Relaxed structures from a DFT study of a Si vacancy near the interface of Si3N4 on Si(111)

They can include metastable forms and reference structures, such as a clean host or a free molecule. Learned potentials proposed many of the starting structures, and made any amorphous part.

A periodic cell (H25N83Si171, charge +4), relaxed in r2SCAN:
279
Lattice="11.5491 0 0 0 13.3358 0 -0.9832 0.6514 26.3475" pbc="T T T"
Si 7.422 6.483 0.437
Si 1.601 3.386 0.473
Si 11.127 6.673 0.46
Si 3.598 6.924 0.553
Si 1.784 10.164 0.647
Si 3.468 0.182 0.747
Si 11.193 0.308 0.713
Si 5.247 3.605 0.658
Si 5.688 10.215 0.707
Si 9.309 10.232 0.916
Si 9.32 3.379 1.002
Si 7.471 0.184 1.143
Si 1.647 5.684 1.197
Si 11.317 8.995 1.252
Si 7.48 8.848 1.404
Si 5.455 5.759 1.537
Si 3.709 9.106 1.48
Si 1.571 12.4 1.514
Si 3.492 2.385 1.576
Si 7.248 2.479 1.637
Si 9.331 5.661 1.632
Si 5.455 12.415 1.566
Si 11.342 2.415 1.726
Si 9.425 12.415 1.798
Si 1.643 5.681 3.675
Si 11.299 9.005 3.708
Si 7.423 8.976 3.795
Si 3.609 9.065 3.835
Si 3.53 2.384 3.916
Si 5.477 5.742 3.898
Si 1.6 12.394 3.877
Si 5.45 12.417 3.903
Si 7.345 2.426 3.969
Si 11.271 2.38 4.029
Si 9.307 5.701 3.973
Si 9.391 12.39 4.075
Si 1.674 7.9 4.542
Si 9.382 7.952 4.638
Si 7.398 11.247 4.616
Si 3.545 4.615 4.665
Si 11.302 4.626 4.692
Si 5.507 7.958 4.692
Si 11.306 11.203 4.689
Si 3.551 11.294 4.663
Si 1.653 1.259 4.767
Si 5.459 1.292 4.755
Si 9.302 1.304 4.764
Si 7.367 4.619 4.785
Si 1.662 7.894 6.924
Si 9.339 7.933 6.993
Si 5.48 7.952 7.038
Si 3.554 11.307 7.015
Si 7.375 11.276 6.985
Si 11.274 11.265 7.024
Si 1.638 1.273 7.113
Si 5.462 1.293 7.106
Si 9.293 1.28 7.107
Si 3.545 4.58 7.059
Si 7.346 4.591 7.146
Si 11.259 4.593 7.064
Si 1.657 10.128 7.699
Si 9.318 10.171 7.722
Si -0.267 6.825 7.763
Si 3.575 6.802 7.81
Si 7.399 6.838 7.814
Si 5.465 10.186 7.81
Si 11.246 13.509 7.848
Si 1.631 3.493 7.919
Si 9.304 3.495 7.883
Si 3.57 13.518 7.898
Si 7.37 13.487 7.886
Si 5.425 3.473 8.022
Si 1.646 10.135 10.007
Si 9.31 10.171 10.041
Si -0.281 6.812 10.104
Si 9.251 3.478 10.247
Si 3.592 6.777 10.176
Si 7.376 6.822 10.157
Si 5.454 10.181 10.165
Si -0.303 13.547 10.214
Si 1.596 3.486 10.314
Si 3.559 13.541 10.263
Si 7.364 13.476 10.275
Si 5.379 3.426 10.486
Si -0.292 9.066 10.714
Si 3.522 9.016 10.832
Si 7.407 9.064 10.847
Si 1.644 12.34 10.811
Si 9.316 5.735 10.88
Si 9.337 12.358 10.89
Si 1.639 5.752 10.982
Si -0.375 2.453 11.109
Si 5.508 5.711 11.121
Si 5.429 12.362 11.091
Si 7.379 2.33 11.2
Si 3.369 2.313 11.399
Si -0.286 9.087 12.996
Si 3.457 9.049 13.141
Si 1.667 12.422 13.115
Si 9.343 5.826 13.194
Si 7.398 9.102 13.159
Si 9.379 12.353 13.207
Si 1.712 5.844 13.353
Si -0.253 2.636 13.518
Si 5.654 5.771 13.544
Si 5.35 12.254 13.504
Si 7.543 2.319 13.645
Si 1.791 1.414 13.664
Si 9.369 8.075 13.905
Si -0.2 11.264 13.903
Si 5.426 8.15 14.014
Si 7.463 11.273 14.048
Si 1.528 8.098 14.1
Si 3.644 4.755 14.151
Si -0.266 5.072 14.234
Si 3.355 11.117 14.18
Si 9.655 1.047 14.328
Si 7.659 4.676 14.382
Si 5.646 0.993 14.48
N 2.232 1.361 15.346
N 3.575 3.832 15.548
H 7.599 11.08 15.519
N 9.692 8.247 15.61
N 5.412 8.763 15.619
N 0.161 11.22 15.618
H 2.13 0.42 15.726
H 7.219 2.147 15.817
N -0.531 5.89 15.834
N 1.049 8.443 15.807
N 3.006 10.482 15.82
N 9.916 13.594 15.876
N 4.893 1.179 16.049
H 9.354 9.117 16.013
N 8.108 4.844 16.059
Si 3.45 2.203 16.185
H 6.209 8.48 16.187
Si -0.415 7.639 16.342
Si 1.338 10.122 16.34
Si 4.32 9.61 16.644
H -0.291 3.199 16.693
Si 9.74 5.023 16.668
Si -0.509 12.413 16.682
N 7.202 2.274 16.826
N 10.27 3.386 16.821
Si 4.022 4.364 17.226
Si 8.832 13.351 17.22
Si 7.116 3.964 17.27
N 7.102 13.016 17.264
Si 6.03 1.156 17.421
N 5.617 4.614 17.433
H 3.222 7.667 17.488
H 8.216 7.837 17.548
H 1.965 5.417 17.617
H 3.57 12.428 17.605
N 5.251 10.592 17.683
N 9.743 11.914 17.685
N 0.778 13.059 17.661
N 3.286 2.808 17.77
N 3.671 8.529 17.783
H 0.675 0.696 17.928
N 2.912 5.476 17.977
N 0.999 10.427 18.027
Si 6.652 11.51 18.046
N 10.86 8.168 18.056
N 9.627 5.808 18.189
Si 9.644 2.728 18.275
N 9.405 1.055 18.441
Si 9.302 7.429 18.432
N 7.89 10.366 18.531
N 3.267 12.168 18.537
N 8.173 3.636 18.644
Si 1.599 11.951 18.713
N 5.152 1.435 18.997
H 10.133 5.367 18.95
H 0.182 3.52 19.141
Si 0.108 9.349 19.053
Si 4.496 11.163 19.205
Si 9.283 11.219 19.153
Si 4.455 8.38 19.292
Si 3.751 2.537 19.39
N -0.599 2.935 19.406
N 6.149 8.126 19.357
H 7.356 1.064 19.547
N 5.931 12.081 19.486
Si 3.065 5.565 19.699
Si 7.368 9.262 19.683
H 1.728 1.469 19.924
Si 8.723 0.672 19.955
N 8.492 7.777 20.01
N 10.368 10.154 20.021
N 3.71 7.106 20.102
N 4.056 4.141 20.204
Si 7.791 4.196 20.179
Si 5.602 13.592 20.175
N 6.59 5.421 20.262
N 4.156 9.81 20.269
N 8.627 12.334 20.322
N 2.441 1.979 20.441
N 1.21 9.002 20.354
N 1.523 11.969 20.444
N 1.527 6.099 20.512
Si 6.831 7.018 20.461
Si 2.219 7.677 20.816
H 9.089 7.876 20.84
N 9.284 4.532 20.941
Si 10.384 3.172 20.98
N 9.182 1.833 21.159
N 6.769 3.246 21.219
Si 5.49 4.407 21.186
N 7.219 9.942 21.221
N 4.389 12.944 21.261
Si 1.376 10.49 21.375
N 6.577 0.667 21.572
Si 2.786 12.503 21.619
Si 7.764 11.554 21.723
N 0.339 3.909 21.78
Si 10.228 10.104 21.796
Si 0.669 5.573 21.89
Si 7.613 1.978 21.967
Si 3.786 9.644 22.037
N 6.528 7.36 22.135
Si 2.06 1.973 22.172
N 2.757 10.931 22.344
N 2.756 8.241 22.367
Si 9.428 5.046 22.527
N -0.832 6.207 22.525
N 0.167 10.433 22.526
Si 6.615 8.979 22.551
N 9.139 11.172 22.616
Si 5.503 13.141 22.573
N 2.419 13.69 22.738
N 5.167 4.99 22.838
N 9.619 8.698 22.771
N 6.551 11.903 23.02
H 2.624 5.503 23.059
N 5.092 9.555 23.076
N 0.588 1.92 23.179
N 3.314 2.708 23.223
N 8.043 5.507 23.316
N 1.699 5.882 23.27
N 9.953 3.646 23.437
Si 6.442 6.111 23.364
Si 0.098 3.528 23.483
N 7.795 1.936 23.67
Si 10.493 7.476 23.651
Si 1.983 7.543 23.76
Si 8.917 9.925 23.803
Si 3.291 1.087 23.998
Si 4.368 3.869 23.973
N 4.956 13.924 24.005
N 0.436 8.204 24.147
N 7.3 9.534 24.094
Si 5.959 10.661 24.075
Si 0.207 9.943 24.179
Si 6.337 1.557 24.555
Si 9.108 2.686 24.584
Si 0.577 1.7 24.879
N 5.572 3.014 24.881
N 10.19 10.18 24.922
Si 8.341 5.704 24.99
H 3.909 7.985 24.975
H 2.054 11.187 24.979
N 6.713 6.442 25.15
N 9.675 6.869 25.135
N 0.636 3.482 25.163
H 6.264 3.695 25.194
N 2.962 7.673 25.175
H 4.939 12.264 25.216
H 3.29 5.561 25.294
N 1.157 10.825 25.277
H 10.156 11.13 25.277
N 2.155 0.99 25.368
N 10.338 1.474 25.355
N 3.83 4.707 25.365
N 5.067 11.263 25.385
N 8.519 4.044 25.614
H 7.641 13.352 25.587
H 8.127 11.272 25.832
N 7.051 0.793 25.863

A periodic cell (H25N83Si171, net moment 2 μB), relaxed in r2SCAN:
279
Lattice="11.5491 0 0 0 13.3358 0 -0.9832 0.6514 26.3475" pbc="T T T"
Si 1.599 3.384 0.5
Si 7.411 6.499 0.461
Si 11.124 6.677 0.485
Si 3.6 6.924 0.574
Si 11.216 0.309 0.734
Si 5.259 3.595 0.7
Si 1.778 10.179 0.669
Si 5.679 10.209 0.718
Si 3.484 0.185 0.765
Si 9.307 10.231 0.93
Si 9.328 3.382 1.01
Si 7.477 0.184 1.15
Si 1.627 5.681 1.193
Si 11.303 8.994 1.271
Si 7.459 8.848 1.394
Si 5.422 5.752 1.537
Si 3.675 9.101 1.473
Si 1.565 12.395 1.499
Si 3.47 2.378 1.579
Si 7.239 2.476 1.618
Si 9.298 5.655 1.62
Si 5.452 12.407 1.558
Si 11.308 2.407 1.729
Si 9.418 12.417 1.804
Si 1.641 5.676 3.686
Si 11.297 9.003 3.727
Si 7.419 8.975 3.8
Si 3.611 9.061 3.839
Si 3.528 2.381 3.928
Si 5.473 5.736 3.907
Si 1.607 12.395 3.877
Si 5.457 12.412 3.905
Si 7.346 2.415 3.962
Si 11.277 2.374 4.042
Si 9.306 5.691 3.976
Si 9.396 12.386 4.085
Si 1.667 7.893 4.538
Si 9.366 7.939 4.632
Si 7.391 11.243 4.611
Si 5.448 1.286 4.747
Si 3.533 4.604 4.669
Si 11.286 4.616 4.69
Si 5.494 7.946 4.689
Si 11.303 11.204 4.689
Si 3.545 11.284 4.652
Si 1.642 1.252 4.77
Si 9.294 1.299 4.759
Si 7.352 4.605 4.779
Si 1.663 7.888 6.927
Si 5.478 7.946 7.043
Si 9.338 7.926 6.994
Si 3.557 11.305 7.011
Si 7.377 11.273 6.987
Si 11.281 11.259 7.027
Si 1.644 1.268 7.121
Si 5.459 1.288 7.108
Si 9.291 1.275 7.107
Si 3.543 4.575 7.07
Si 7.335 4.579 7.148
Si 11.257 4.587 7.068
Si 1.658 10.121 7.697
Si 9.315 10.164 7.717
Si -0.273 6.818 7.765
Si 3.568 6.794 7.819
Si 7.393 6.827 7.811
Si 5.461 10.18 7.81
Si 11.243 13.504 7.845
Si 1.623 3.488 7.929
Si 9.293 3.489 7.882
Si 3.566 13.507 7.91
Si 7.361 13.483 7.889
Si 5.41 3.46 8.042
Si 1.651 10.125 10.006
Si 9.31 10.171 10.039
Si -0.277 6.808 10.108
Si 9.24 3.472 10.249
Si 3.591 6.765 10.188
Si 7.371 6.814 10.154
Si 5.455 10.187 10.169
Si -0.301 13.54 10.212
Si 1.599 3.486 10.328
Si 7.353 13.476 10.285
Si 3.557 13.553 10.277
Si 5.35 3.413 10.526
Si -0.295 9.062 10.711
Si 3.526 9.008 10.836
Si 7.406 9.057 10.842
Si 1.648 12.33 10.804
Si 9.315 5.73 10.879
Si 9.33 12.359 10.891
Si 1.632 5.751 11.015
Si -0.382 2.45 11.1
Si 5.511 5.705 11.141
Si 5.418 12.36 11.121
Si 7.369 2.332 11.216
Si 3.324 2.307 11.485
Si -0.273 9.101 12.995
Si 3.478 9.052 13.147
Si 1.677 12.426 13.109
Si 9.363 5.811 13.197
Si 7.418 9.09 13.155
Si 9.383 12.363 13.213
Si 1.768 5.842 13.388
Si -0.222 2.604 13.506
Si 5.412 12.287 13.542
Si 1.853 1.436 13.579
Si 5.622 5.773 13.561
Si 7.539 2.31 13.664
Si 9.381 8.057 13.88
Si -0.196 11.274 13.88
Si 3.66 4.561 14.004
Si 5.449 8.126 14.005
Si 7.471 11.247 14.034
Si 1.53 8.089 14.076
Si -0.235 5.058 14.207
Si 3.391 11.134 14.158
Si 9.637 1.075 14.307
Si 5.482 1.133 14.37
Si 7.647 4.671 14.355
N 2.251 1.365 15.29
H 7.642 11.043 15.505
H 2.18 0.406 15.621
N 3.582 3.828 15.553
N 9.692 8.236 15.598
N 5.414 8.757 15.615
N 0.16 11.222 15.608
H 7.182 2.124 15.806
N -0.528 5.886 15.826
N 1.052 8.446 15.802
N 3.013 10.488 15.814
N 9.918 13.602 15.87
N 8.1 4.837 16.05
H 9.381 9.129 15.971
N 4.879 1.173 16.067
Si 3.455 2.199 16.164
H 6.196 8.456 16.194
Si -0.409 7.632 16.318
Si 1.342 10.125 16.318
Si 9.732 5.024 16.643
Si 4.323 9.612 16.625
H -0.296 3.194 16.666
Si -0.509 12.424 16.658
N 7.212 2.254 16.817
N 10.274 3.394 16.83
Si 4.014 4.356 17.188
Si 8.833 13.359 17.206
Si 7.112 3.946 17.256
N 7.112 13.008 17.275
Si 6.018 1.143 17.388
N 5.612 4.584 17.455
H 3.234 7.668 17.476
H 8.213 7.853 17.544
H 1.978 5.441 17.604
H 3.575 12.441 17.607
N 5.256 10.586 17.682
N 9.752 11.921 17.681
N 0.781 13.053 17.652
N 3.26 2.804 17.767
N 3.677 8.531 17.777
H 0.756 0.708 17.855
N 2.921 5.477 17.974
N 10.862 8.167 18.049
N 1.005 10.425 18.02
Si 6.657 11.51 18.041
N 9.613 5.81 18.173
Si 9.647 2.729 18.274
N 9.41 1.057 18.44
Si 9.304 7.433 18.413
N 7.896 10.366 18.531
N 3.271 12.167 18.536
N 8.174 3.63 18.642
Si 1.601 11.95 18.701
H 10.139 5.376 18.924
N 5.154 1.433 18.996
Si 0.112 9.349 19.041
H 0.175 3.53 19.146
Si 9.29 11.224 19.143
Si 4.5 11.16 19.195
Si 4.457 8.379 19.283
Si 3.753 2.535 19.37
N -0.599 2.937 19.415
N 6.152 8.123 19.358
H 7.356 1.065 19.547
N 5.934 12.075 19.489
Si 3.074 5.56 19.69
Si 7.374 9.259 19.677
Si 8.722 0.674 19.946
H 1.689 1.549 19.914
N 8.496 7.776 20.003
N 10.373 10.156 20.017
N 3.713 7.107 20.098
N 4.059 4.141 20.208
Si 7.792 4.192 20.175
Si 5.604 13.593 20.168
N 6.594 5.42 20.266
N 1.212 9 20.349
N 4.158 9.807 20.263
N 8.63 12.335 20.318
N 2.444 1.977 20.445
N 1.526 11.967 20.438
N 1.53 6.098 20.511
Si 6.837 7.016 20.463
Si 2.222 7.674 20.814
H 9.096 7.875 20.83
N 9.281 4.535 20.943
Si 10.383 3.175 20.989
N 9.183 1.832 21.156
N 6.773 3.246 21.226
Si 5.491 4.406 21.191
N 7.222 9.939 21.216
N 4.391 12.947 21.257
Si 1.378 10.489 21.369
N 6.581 0.665 21.569
Si 2.788 12.505 21.613
Si 7.764 11.553 21.714
N 0.338 3.913 21.783
Si 10.232 10.101 21.793
Si 0.671 5.574 21.893
Si 7.618 1.974 21.971
Si 3.787 9.641 22.031
N 6.534 7.359 22.135
Si 2.073 1.968 22.176
N 2.76 10.929 22.334
N 2.759 8.24 22.363
Si 9.428 5.044 22.534
N -0.831 6.207 22.53
Si 6.619 8.979 22.547
N 0.171 10.432 22.523
N 9.14 11.17 22.607
Si 5.503 13.14 22.569
N 2.426 13.684 22.741
N 5.17 4.994 22.842
N 9.622 8.698 22.766
N 6.55 11.898 23.011
H 2.627 5.5 23.065
N 5.095 9.555 23.067
N 0.602 1.923 23.182
N 3.329 2.701 23.221
N 8.048 5.509 23.323
N 1.704 5.885 23.267
N 9.955 3.633 23.424
Si 6.447 6.112 23.378
Si 0.103 3.528 23.491
N 7.815 1.915 23.669
Si 10.493 7.475 23.662
Si 1.99 7.544 23.769
Si 8.92 9.925 23.799
Si 3.295 1.082 24.008
Si 4.381 3.86 23.984
N 4.961 13.917 24
N 0.441 8.206 24.136
N 7.301 9.536 24.085
Si 5.957 10.66 24.075
Si 0.212 9.946 24.185
Si 6.353 1.54 24.554
Si 9.123 2.679 24.594
Si 0.587 1.706 24.891
N 5.599 3.002 24.853
N 10.19 10.171 24.911
Si 8.341 5.705 25.007
H 3.926 7.923 24.984
H 2.058 11.171 24.999
N 9.675 6.874 25.139
N 0.637 3.485 25.166
H 6.279 3.678 25.199
N 6.714 6.449 25.152
N 2.963 7.663 25.177
H 4.945 12.26 25.221
H 3.287 5.52 25.321
N 1.147 10.831 25.281
H 10.152 11.1 25.315
N 2.165 0.99 25.371
N 10.349 1.471 25.354
N 3.851 4.681 25.383
N 5.062 11.257 25.38
N 8.526 4.04 25.607
H 7.658 13.338 25.601
H 8.137 11.271 25.84
N 7.054 0.773 25.862

A periodic cell (H25N83Si171), relaxed in r2SCAN:
279
Lattice="11.5491 0 0 0 13.3358 0 -0.9832 0.6514 26.3475" pbc="T T T"
Si 1.596 3.385 0.503
Si 7.407 6.503 0.461
Si 11.121 6.682 0.487
Si 3.598 6.927 0.578
Si 11.211 0.31 0.736
Si 5.256 3.597 0.702
Si 1.776 10.182 0.67
Si 5.676 10.212 0.716
Si 3.481 0.185 0.771
Si 9.303 10.235 0.931
Si 9.323 3.386 1.011
Si 7.474 0.187 1.152
Si 1.623 5.684 1.194
Si 11.3 8.998 1.271
Si 7.455 8.851 1.395
Si 5.42 5.754 1.538
Si 3.672 9.102 1.472
Si 1.56 12.396 1.5
Si 3.467 2.38 1.581
Si 7.235 2.479 1.618
Si 9.292 5.66 1.62
Si 5.45 12.408 1.559
Si 11.302 2.409 1.728
Si 9.414 12.419 1.808
Si 1.631 5.676 3.683
Si 11.288 9.002 3.728
Si 7.412 8.975 3.801
Si 3.604 9.057 3.836
Si 3.519 2.381 3.928
Si 5.465 5.736 3.907
Si 1.597 12.391 3.875
Si 5.449 12.41 3.906
Si 7.337 2.415 3.961
Si 11.264 2.375 4.038
Si 9.292 5.693 3.973
Si 9.387 12.385 4.089
Si 1.658 7.892 4.537
Si 9.356 7.939 4.633
Si 7.383 11.242 4.615
Si 3.536 11.279 4.645
Si 5.439 1.286 4.744
Si 3.523 4.605 4.665
Si 11.272 4.618 4.68
Si 5.487 7.946 4.69
Si 11.293 11.201 4.691
Si 1.629 1.251 4.759
Si 9.284 1.299 4.758
Si 7.341 4.605 4.78
Si 1.653 7.883 6.925
Si 5.468 7.945 7.044
Si 9.326 7.922 6.996
Si 3.545 11.293 7
Si 7.366 11.27 6.991
Si 11.268 11.253 7.029
Si 1.624 1.263 7.104
Si 5.446 1.284 7.103
Si 9.277 1.274 7.106
Si 3.528 4.573 7.064
Si 7.316 4.576 7.149
Si 11.235 4.588 7.052
Si 1.647 10.115 7.697
Si 9.304 10.158 7.723
Si -0.282 6.813 7.761
Si 3.56 6.791 7.818
Si 7.381 6.824 7.817
Si 5.449 10.178 7.813
Si 11.227 13.5 7.841
Si 1.599 3.486 7.896
Si 9.276 3.489 7.879
Si 3.547 13.496 7.877
Si 7.348 13.481 7.888
Si 5.39 3.454 8.041
Si 1.639 10.111 10.007
Si 9.298 10.159 10.046
Si -0.283 6.795 10.105
Si 9.214 3.47 10.244
Si 3.584 6.755 10.188
Si 7.357 6.807 10.164
Si 5.442 10.187 10.174
Si -0.322 13.533 10.207
Si 3.529 13.52 10.23
Si 1.561 3.474 10.28
Si 7.337 13.476 10.283
Si 5.308 3.39 10.525
Si -0.304 9.047 10.713
Si 3.518 8.999 10.842
Si 1.625 12.316 10.801
Si 9.307 5.728 10.879
Si 7.391 9.054 10.854
Si 9.313 12.351 10.889
Si 1.627 5.728 11.001
Si -0.408 2.445 11.093
Si 5.498 5.684 11.143
Si 5.394 12.371 11.112
Si 7.345 2.333 11.217
Si 3.261 2.259 11.416
Si -0.247 9.063 12.998
Si 1.656 12.432 13.108
Si 9.392 5.835 13.195
Si 3.493 9.061 13.155
Si 7.403 9.126 13.169
Si 9.377 12.345 13.21
Si 1.853 5.736 13.367
Si 1.855 1.462 13.524
Si -0.231 2.601 13.5
Si 5.356 12.424 13.529
Si 5.658 5.751 13.567
Si 7.558 2.32 13.662
Si 9.385 8.083 13.886
Si -0.191 11.249 13.881
Si 3.804 4.376 14.026
Si 5.455 8.118 14.018
Si 7.415 11.314 14.024
Si 1.578 8.034 14.084
Si -0.199 5.065 14.196
Si 3.393 11.159 14.158
Si 9.651 1.06 14.302
Si 5.406 1.359 14.327
Si 7.698 4.678 14.352
N 2.291 1.392 15.235
H 2.276 0.418 15.527
H 7.579 11.102 15.493
N 3.543 3.883 15.634
N 9.708 8.247 15.602
N 5.415 8.747 15.628
N 0.158 11.207 15.609
H 7.22 2.114 15.805
N -0.509 5.888 15.818
N 1.074 8.434 15.797
N 3.021 10.494 15.812
N 9.925 13.601 15.868
H 9.401 9.136 15.988
N 4.887 1.263 16.061
N 8.122 4.842 16.055
Si 3.432 2.236 16.193
H 6.199 8.455 16.207
Si -0.394 7.632 16.316
Si 1.351 10.121 16.316
Si 9.756 5.024 16.643
Si 4.327 9.615 16.632
H -0.274 3.193 16.67
Si -0.506 12.419 16.656
N 7.252 2.253 16.815
N 10.297 3.396 16.835
Si 4.019 4.369 17.241
Si 8.836 13.369 17.206
Si 7.135 3.944 17.258
N 7.11 13.021 17.276
Si 6.026 1.169 17.38
N 5.628 4.559 17.477
H 3.237 7.673 17.487
H 8.222 7.843 17.541
H 1.996 5.456 17.631
H 3.579 12.441 17.607
N 0.787 13.05 17.645
N 5.26 10.593 17.684
N 9.753 11.924 17.679
H 0.779 0.708 17.83
N 3.228 2.812 17.805
N 3.678 8.539 17.787
N 2.934 5.497 18.014
N 10.874 8.17 18.049
N 1.013 10.426 18.018
Si 6.66 11.52 18.042
N 9.639 5.811 18.172
Si 9.664 2.732 18.278
N 9.425 1.058 18.443
Si 9.316 7.432 18.413
N 7.897 10.371 18.529
N 3.276 12.173 18.537
N 8.192 3.633 18.646
Si 1.606 11.954 18.699
H 10.183 5.387 18.915
N 5.159 1.443 18.996
Si 0.119 9.354 19.041
Si 9.293 11.228 19.141
H 0.191 3.529 19.154
Si 4.505 11.166 19.199
Si 4.46 8.384 19.294
Si 3.75 2.535 19.392
N -0.585 2.94 19.423
N 6.155 8.125 19.359
H 7.366 1.072 19.548
N 5.939 12.081 19.492
Si 3.079 5.569 19.725
Si 7.377 9.262 19.675
Si 8.732 0.678 19.947
H 1.663 1.606 19.918
N 8.502 7.779 20
N 10.377 10.16 20.015
N 3.72 7.118 20.122
N 4.063 4.144 20.227
Si 7.802 4.195 20.176
Si 5.611 13.602 20.165
N 6.602 5.422 20.27
N 4.163 9.815 20.269
N 8.634 12.339 20.316
N 1.216 9.008 20.352
N 1.529 11.973 20.436
N 2.44 1.976 20.462
N 1.534 6.108 20.531
Si 6.842 7.019 20.464
Si 2.223 7.686 20.827
H 9.1 7.879 20.827
N 9.289 4.539 20.948
Si 10.39 3.179 20.995
N 9.192 1.834 21.16
N 6.783 3.249 21.228
Si 5.502 4.408 21.198
N 7.224 9.942 21.214
N 4.393 12.962 21.255
Si 1.381 10.498 21.371
N 6.587 0.669 21.57
Si 2.79 12.515 21.611
Si 7.764 11.558 21.711
N 0.344 3.919 21.794
Si 10.234 10.107 21.792
Si 0.673 5.58 21.909
Si 7.626 1.975 21.973
Si 3.789 9.65 22.036
N 6.538 7.362 22.136
Si 2.071 1.966 22.188
N 2.764 10.94 22.335
N 2.755 8.253 22.375
Si 9.431 5.048 22.539
N -0.83 6.212 22.538
Si 6.621 8.983 22.547
N 0.173 10.439 22.524
N 9.141 11.176 22.605
Si 5.506 13.146 22.568
N 5.175 4.995 22.847
N 9.625 8.704 22.767
N 2.429 13.683 22.751
N 6.549 11.901 23.008
H 2.627 5.505 23.085
N 5.097 9.557 23.069
N 0.599 1.921 23.188
N 3.329 2.701 23.23
N 8.05 5.514 23.325
N 1.704 5.893 23.283
N 9.956 3.636 23.43
Si 6.449 6.117 23.38
Si 0.103 3.527 23.497
N 7.818 1.917 23.672
Si 10.493 7.482 23.667
Si 1.99 7.553 23.779
Si 8.921 9.933 23.797
Si 3.298 1.082 24.015
Si 4.383 3.862 23.988
N 4.965 13.92 24.003
N 0.439 8.213 24.143
N 7.304 9.541 24.084
Si 5.96 10.664 24.075
Si 0.211 9.954 24.186
Si 6.356 1.544 24.556
Si 9.123 2.682 24.597
Si 0.587 1.705 24.897
N 5.601 3.005 24.857
N 10.189 10.18 24.911
Si 8.341 5.709 25.009
H 3.926 7.935 24.991
H 2.055 11.183 25
N 9.673 6.88 25.142
N 0.638 3.484 25.171
H 6.281 3.683 25.201
N 6.714 6.453 25.153
N 2.964 7.669 25.185
H 4.951 12.264 25.222
H 3.285 5.522 25.323
N 1.146 10.838 25.282
H 10.15 11.109 25.315
N 2.165 0.99 25.376
N 10.347 1.472 25.357
N 3.852 4.684 25.385
N 5.065 11.261 25.38
N 8.523 4.044 25.608
H 7.658 13.342 25.605
H 8.133 11.277 25.842
N 7.056 0.778 25.865
